Computed values

amorphous Ga-Zn mixed oxide with a molar Ga-to-Zn ratio of 1:5, O atom (neighbours Ga at 1.80 Å (which has 4 O), Zn at 1.89 Å (4 O), Zn at 1.98 Å (4 O)), quenched structure 3, no defects, broadening of 1 eV, energy axis shifted so the ZnO peak matches experiment
functional: r²SCAN with half a core hole
remark: not checked against measurements; a learned potential made the glass
peak absorption cross section at the oxygen K edge (1st peak out of 2): 1.44 Mb
maximum cross-section σ_max of O K-edge absorption peak 2 of 2: 0.51 Mb

(001)-oriented polar orthorhombic HfO₂ (space group Pca2_1) between short-circuited (110)-oriented molybdenum electrodes, 8 cation planes thick, bcc Mo strained to fit the film, abrupt single-domain model, polarization counted from cubic fluorite, with 1/2 H added for each outermost cation at its top interface
functional: LDA on r²SCAN+rVV10 geometries
remark: not checked against measurements
Δ[(φn,top + φn,bottom)/2] between polarization states (up − down): 0.00 eV
Eup − E_down per unit area: -0.17 J/m²

amorphous In-Ga-Zn oxide (In:Ga:Zn = 1:4:1), O atom (neighbours Ga at 1.90 Å (which has 4 O), Ga at 1.99 Å (5 O), In at 2.14 Å (6 O), In at 2.60 Å (5 O); 2.51 Å from the defect) at an O vacancy (charge 0; the missing O was bonded to 1 In and 2 Ga; nearest metals Ga at 1.3 Å, In at 1.9 Å, Ga at 2.0 Å, Zn at 3.3 Å and Ga at 3.4 Å)
functional: LAK ΔSCF on r²SCAN geometries
remark: not checked against measurements; a learned potential made the glass
ΔBE(O 1s) relative to the O mean in the defect-free film: -0.06 eV

orthorhombic titanium disilicide in Cmcm, interstitial Zn diffusion, axes a < c < b
functional: DFT-r2SCAN
net atomic charge of Zn from Bader analysis, lowest-energy state: -0.75 e
m_Zn, lowest-energy state: 0 μ_B
ΔV_rel (ground state): 20.4 Å3
nearest zinc-silicon separation in the lowest-energy state: 2.19 Å
nearest zinc-titanium separation in the lowest-energy state: 2.76 Å

Pt_3 cluster on Mo(110) with a 1/2 ML (2×1) O overlayer in threefold hollows, lowest-energy configuration found, surface reaction allowed
functional: r²SCAN+rVV10
remark: this method missed its lab check; it reacts with the surface, and a lower structure may well be missing
energy per atom relative to the bulk metal: -0.02 eV
average binding energy per atom of the supported cluster, free-atom reference (positive = bound): 6.13 eV

pristine CoSi₂(111) terminated by a complete Si–Co–Si triple layer, Cl atom (bonded to W, and to Si of the surface; one of 2 alike) of intact adsorbed WOCl4, areal coverage of 0.91 per square nanometer
functional: r²SCAN ΔSCF on r²SCAN+rVV10 geometries
remark: not checked against measurements; partly dissociated, with a bond stretched by over 18%; at best metastable, as a reacted form is lower
BE(Cl 2p3/2) + Φ(adsorbate-free surface) − BE(Cl 2p3/2, Cl bonded to W in WOCl₄ gas): -2.03 eV
Cl 2p3/2 BE shift, initial-state part (adsorbate-free surface WF added, reference: Cl bonded to W in gas-phase WOCl₄): 0.43 eV
Cl 2p3/2 BE shift due to final-state effects, referenced to Cl bound to W in WOCl₄ vapor (WF of the adsorbate-free surface added to the BE): -2.46 eV

amorphous Si3N4 with 4.3 F and 4.3 NH per nm², etch step (*N)SiF3 + HF(g) + HF(g) → *NH + HF(g) + SiF4(g) (HF breaking the last Si-N back bond, with a second HF as the proton's relay; once the site has reacted with 2 HF), at the Si that starts bonded to F at 1.57, F at 1.57, F at 1.58 and N at 1.68 Å, whose 1.68 Å bond breaks, 1.16 nm² cell
functional: transition-state theory on rev-vdW-DF2//r²SCAN+rVV10
remark: r2SCAN+rVV10 missed its lab check on barriers; a higher saddle may lie on the way; a proton is already shared or passed in the adsorbed state; its edge-sharing tetrahedra may be unusually reactive; one patch of a glass that a learned potential made; one site of one small amorphous model; the reference surface relaxed to a lower form; the surface is metastable, as it has a lower form
log₁₀ of the surface reaction rate constant k (s⁻¹) from the adsorbed state at 25 °C: -10.7
log₁₀ of the surface reaction rate constant k (s⁻¹) from the adsorbed state at 250 °C: -0.9
log₁₀ of the surface reaction rate constant k (s⁻¹) from the adsorbed state at 600 °C: 4.4

α-cristobalite SiO₂(101) with an F coverage of 4.9 nm⁻², ligand transfer F* + HfCl4 → Cl* + HfFCl3, which hands Cl to a top Si atom (originally bonded to 3 O and 1 F), 1.63 nm² supercell
functional: transition-state theory on RPBE//r²SCAN+rVV10
remark: r2SCAN+rVV10 missed its lab check on barriers; a higher saddle may lie on the way
log10 of the rate in s⁻¹ at which a free site reacts over the barrier with the gas at 1 Torr, 150 °C: -21.3
log10 of the rate in s⁻¹ at which a free site reacts over the barrier with the gas at 1 Torr, 250 °C: -17.2
log10 of the rate in s⁻¹ at which a free site reacts over the barrier with the gas at 1 Torr, 350 °C: -14.4

aluminum nitride, H-Y pair (Hᵢ–Y_{Al}), charge 0, spin 1/2, about Cs symmetry, nucleus: Al with 4 N at 1.88 to 1.89 Å, 3.9 Å from the atom with the most spin, mean of 2 alike
functional: DD-PBE0 on HSE06 geometries
remark: this charge is never the stable one
²⁷Al quadrupolar coupling constant: 1.61 MHz
Voronoi spin population of the atom: 0.014 electrons

decomposition of Al(CH₃)₃* to Al(CH₃)₂* + CH₃* on CH₂CHCH₂-covered Al/Ir-terminated IrAl(110) at 2.9 CH₂CHCH₂/nm², supercell area of 1.02 nm²
functional: harmonic transition-state theory on RPBE//rev-vdW-DF2
remark: a bond is so stretched that an adsorbate may be little more than its pieces; an adsorbed state may be short-lived; it may split as it lands; no saddle, as the path falls straight to the products
log10(k1/s⁻¹), forward step, T = 200 °C: 11.7
log10(k1/s⁻¹), forward step, T = 300 °C: 11.9
log10(k1/s⁻¹), forward step, T = 400 °C: 12.0

gaseous SbH2(NEt2), name: (diethylamido)dihydridoantimony
functional: r²SCAN-D4//ωB97X-D3(BJ)
remark: not checked against measurements
IP_vert: 7.78 eV

o-hafnium oxide in Pca2₁, O-O pair (Oᵢ–Oᵢ), charge -1, spin 1/2, about C1 symmetry, nucleus: Hf with 8 O at 2.03 to 2.29 Å, 4.29 Å from the atom with the most spin
functional: DD-PBE0 on HSE06 geometries
remark: this charge is never the stable one; the electron may be partly the host's own; the isotropic part lacks core polarization
¹⁷⁷Hf isotropic hyperfine parameter a_iso: 8.61 MHz
axial part (A∥ − A_iso)/2 of the ¹⁷⁷Hf hyperfine tensor: 3.91 MHz